First-principles data

Task: estimate the GGA-PBEsol result for Pca2₁ ZrO2 with 3.12% Ba on cation sites, compensated by vacancies on 1.56% of O sites (uniform cation-plane-crossing switching path through Pbcm (oxygen crosses), (111) film, ε_biax = -2%, one quasirandom Zr31BaO63 cell) (remark: not checked against measurements).
Answer: transition-state energy for polarization switching, relative to the initial polar state 112.4 meV per formula unit, energy difference between the reversed and initial states at fixed dopant positions -5.1 meV per formula unit and Ps = ΔP/2 along the c axis 61.1 μC cm⁻²

Q: What does r²SCAN give for polar orthorhombic ZrO2 (space group Pca2_1) with 3.12% of the cations replaced by Al and 3.12% by Ta (no applied stress, one quasirandom Zr30AlTaO64 supercell, single-domain homogeneous reversal, Pbcm-mediated, O crossing from one side of the cation planes to the other) (remark: not checked against measurements)?
A: The transition-state energy for polarization switching, relative to the initial polar state is 141.5 meV per formula unit, the energy difference between the reversed and initial states at fixed dopant positions is -2.1 meV per formula unit and the Ps = ΔP/2 along the c axis is 71.8 μC cm⁻².

Task: estimate the GGA-PBEsol result for Pca2₁ ZrO2 with 6.25% Gd on cation sites, compensated by vacancies on 1.56% of O sites (fully relaxed, one Zr30Gd2O63 SQS, lowest unconstrained polarization switching pathway found for 32 f.u.) (remark: not checked against measurements).
Answer: transition-state energy for polarization switching, relative to the initial polar state 16.1 meV per formula unit

Q: What does r2SCAN+rVV10 give for polar orthorhombic (Pca21) HfO2 with Gd on 3.12% of the cation sites and F on 1.56% of the anion sites (zero pressure, single Hf31GdO63F SQS realization, uniform (no nucleation or domain walls) switching through the tetragonal phase) (remark: not checked against measurements)?
A: The transition-state energy for polarization switching, relative to the initial polar state is 82.2 meV per formula unit, the energy difference between the reversed and initial states at fixed dopant positions is 2.7 meV per formula unit and the Ps = ΔP/2 along the c axis is 52.2 μC cm⁻².

Task: estimate the r²SCAN result for Pca2₁ HfO2 with 9.38% Pb on cation sites, compensated by vacancies on 4.69% of O sites (no applied stress, one quasirandom Hf29Pb3O61 supercell, single-domain homogeneous reversal, Pbcm-mediated, O crossing from one side of the cation planes to the other) (remark: not checked against measurements).
Answer: transition-state energy for polarization switching, relative to the initial polar state 140.1 meV per formula unit, energy difference between the reversed and initial states at fixed dopant positions 1.2 meV per formula unit and Ps = ΔP/2 along the c axis 64.9 μC cm⁻²

Task: estimate the r2SCAN+rVV10 result for Pca2₁ Hf0.5Zr0.5O2 with 6.25% Sc on cation sites, compensated by vacancies on 1.56% of O sites ((001) film, in-plane biaxial strain -1%, a single quasi-random Hf15Zr15Sc2O63 configuration, best (lowest) unconstrained path found for reversing P in 32 f.u.) (remark: not checked against measurements; the path passes a structure below both polar states).
Answer: transition-state energy for polarization switching, relative to the initial polar state 31.4 meV per formula unit

Q: What does LDA give for Pca2₁ ZrO2 with 3.12% Ca on cation sites, compensated by vacancies on 1.56% of O sites ((111) film with εxx = εyy = +1% in the film plane, one Zr31CaO63 SQS supercell, homogeneous reversal, former spacer layers carrying the polarization afterwards and former polar layers acting as spacers) (remark: not checked against measurements)?
A: The transition-state energy for polarization switching, relative to the initial polar state is 34.9 meV per formula unit, the energy difference between the reversed and initial states at fixed dopant positions is 16.5 meV per formula unit and the Ps = ΔP/2 along the c axis is 49.6 μC cm⁻².

Task: estimate the r2SCAN+rVV10 result for polar orthorhombic (Pca21) ZrO2 ((111) film at -2% biaxial strain, uniform polarization reversal through the tetragonal structure) (remark: not checked against measurements).
Answer: transition-state energy for polarization switching, relative to the initial polar state 34.4 meV per formula unit, Ps = ΔP/2 along the c axis 58.1 μC cm⁻² and Ps (⊥ film plane) 34.7 μC cm⁻²

Task: estimate the LDA result for La–Y co-doped polar o-phase ZrO2 (Pca2_1) with La on 3.12% and Y on 3.12% of cation sites, compensated by vacancies on 1.56% of O sites (all stresses relaxed to zero, one SQS model Zr30LaYO63, homogeneous (not domain-wall) switching with polar and spacer layers swapped) (remark: not checked against measurements).
Answer: transition-state energy for polarization switching, relative to the initial polar state 35.1 meV per formula unit, energy difference between the reversed and initial states at fixed dopant positions 19.9 meV per formula unit and Ps = ΔP/2 along the c axis 49.9 μC cm⁻²

Task: estimate the HSE06 on r2SCAN+rVV10 geometries result for polar orthorhombic (Pca21) Hf0.5Zr0.5O2 with Sc on 12.5% of the cation sites and compensating vacancies on 3.12% of the O sites (stress-free, one quasi-random Hf14Zr14Sc4O62 cell, uniform polarization reversal with the polar and spacer layers swapping roles) (remark: not checked against measurements).
Answer: transition-state energy for polarization switching, relative to the initial polar state 36.6 meV per formula unit

Task: estimate the HSE06 on r2SCAN+rVV10 geometries result for Pca21-phase ZrO2 with V on 12.5% and vacancies on 3.12% of the cation sites, the vacancies compensating the dopant charge (fully relaxed, one Zr27V4O64 SQS, lowest unconstrained polarization switching pathway found for 32 f.u.) (remark: not checked against measurements).
Answer: transition-state energy for polarization switching, relative to the initial polar state 29.7 meV per formula unit

Q: What does r²SCAN give for the polar Pca2₁ phase of Hf0.5Zr0.5O2 with 3.12 cat.% C (all stresses relaxed to zero, one SQS model Zr16Hf15CO64, homogeneous (not domain-wall) switching with polar and spacer layers swapped) (remark: not checked against measurements)?
A: The transition-state energy for polarization switching, relative to the initial polar state is 75.8 meV per formula unit, the energy difference between the reversed and initial states at fixed dopant positions is 52.6 meV per formula unit and the Ps = ΔP/2 along the c axis is 45.1 μC cm⁻².

Q: What does LDA give for Na and Al co-doped wurtzite ZnO (16.7% and 16.7% of cation sites, respectively) (fully relaxed, one Zn32Na8Al8O48 SQS, lowest unconstrained polarization switching pathway found for 48 f.u.) (remark: not checked against measurements)?
A: The transition-state energy for polarization switching, relative to the initial polar state is 39.9 meV per formula unit.

Q: What does HSE06 on r2SCAN+rVV10 geometries give for polar orthorhombic (Pca21) HfO2 ((111) film at +3% biaxial strain, uniform polarization reversal with the polar and spacer layers swapping roles) (remark: not checked against measurements; may be too low, as this method's own top may lie elsewhere)?
A: The transition-state energy for polarization switching, relative to the initial polar state is 14.9 meV per formula unit.

Task: estimate the r2SCAN+rVV10 result for polar orthorhombic (Pca21) HfO2 with V on 3.12% of the cation sites and N on 1.56% of the anion sites (stress-free, one quasi-random Hf31VO63N cell, uniform polarization reversal with oxygen crossing the cation planes, through Pbcm) (remark: not checked against measurements).
Answer: transition-state energy for polarization switching, relative to the initial polar state 159.6 meV per formula unit, energy difference between the reversed and initial states at fixed dopant positions 0.1 meV per formula unit and Ps = ΔP/2 along the c axis 69.7 μC cm⁻²

Q: What does HSE06 on r2SCAN+rVV10 geometries give for polar orthorhombic (Pca21) ZrO2 with Y on 6.25% of the cation sites and compensating vacancies on 1.56% of the O sites (stress-free, one quasi-random Zr30Y2O63 cell, uniform polarization reversal with oxygen crossing the cation planes, through Pbcm) (remark: not checked against measurements)?
A: The transition-state energy for polarization switching, relative to the initial polar state is 164.5 meV per formula unit.

Q: What does r2SCAN+rVV10 give for o-Hf0.75Zr0.25O2 (Pca2₁, polar) with 1.56% of O sites vacant and uncompensated (fully relaxed, one Hf24Zr8O63 SQS, lowest unconstrained polarization switching pathway found for 32 f.u.) (remark: not checked against measurements; a path that begins at a vacancy wasn't tried)?
A: The transition-state energy for polarization switching, relative to the initial polar state is 57.7 meV per formula unit.

Task: estimate the r2SCAN+rVV10 result for polar orthorhombic ZrO2 (space group Pca2_1) with 6.25% of the cations replaced by Al and 6.25% by Ta (no applied stress, one quasirandom Zr28Al2Ta2O64 supercell, single-domain homogeneous reversal, Pbcm-mediated, O crossing from one side of the cation planes to the other) (remark: not checked against measurements).
Answer: transition-state energy for polarization switching, relative to the initial polar state 126.3 meV per formula unit, energy difference between the reversed and initial states at fixed dopant positions 2.4 meV per formula unit and Ps = ΔP/2 along the c axis 74.7 μC cm⁻²

Q: What does HSE06 on r2SCAN+rVV10 geometries give for Pca2₁ HfO2 with 6.25% Mg on cation sites, compensated by vacancies on 3.12% of O sites (all stresses relaxed to zero, one SQS model Hf30Mg2O62, homogeneous (not domain-wall) switching with polar and spacer layers swapped) (remark: not checked against measurements; may be too low, as this method's own top may lie elsewhere; another path to the same state is lower)?
A: The transition-state energy for polarization switching, relative to the initial polar state is 74.4 meV per formula unit.

Q: What does HSE06 on r2SCAN+rVV10 geometries give for Pca2₁ HfO2 with 3.12% Mg on cation sites, compensated by vacancies on 1.56% of O sites (fully relaxed, one Hf31MgO63 SQS, lowest unconstrained polarization switching pathway found for 32 f.u.) (remark: not checked against measurements)?
A: The transition-state energy for polarization switching, relative to the initial polar state is 63.9 meV per formula unit.

Task: estimate the GGA-PBEsol result for polar orthorhombic Hf0.5Zr0.5O2 (space group Pca2_1) with 12.5% of the cations replaced by Lu and 12.5% by Nb (no applied stress, one quasirandom Hf12Zr12Lu4Nb4O64 supercell, single-domain homogeneous reversal, Pbcm-mediated, O crossing from one side of the cation planes to the other) (remark: not checked against measurements).
Answer: transition-state energy for polarization switching, relative to the initial polar state 137.3 meV per formula unit, energy difference between the reversed and initial states at fixed dopant positions 0.2 meV per formula unit and Ps = ΔP/2 along the c axis 66.4 μC cm⁻²

Task: estimate the r2SCAN+rVV10 result for wurtzite AlN alloyed with In at 33.3% of the cation sites ((0001) film, in-plane biaxial strain +2%, a single quasi-random Al32In16N48 configuration, best (lowest) unconstrained path found for reversing P in 48 f.u.) (remark: not checked against measurements).
Answer: transition-state energy for polarization switching, relative to the initial polar state 87.0 meV per formula unit

Q: What does r²SCAN give for wurtzite GaN with Mg on 16.7% of the cation sites and Nb on 8.33% of the cation sites (stress-free, one quasi-random Ga36Mg8Nb4N48 cell, lowest unconstrained path found for polarization reversal in 48 formula units) (remark: not checked against measurements)?
A: The transition-state energy for polarization switching, relative to the initial polar state is 95.6 meV per formula unit.

Q: What does r²SCAN give for wurtzite AlN alloyed with In at 33.3% of the cation sites (fully relaxed, one Al32In16N48 SQS, lowest unconstrained polarization switching pathway found for 48 f.u.) (remark: not checked against measurements)?
A: The transition-state energy for polarization switching, relative to the initial polar state is 89.0 meV per formula unit.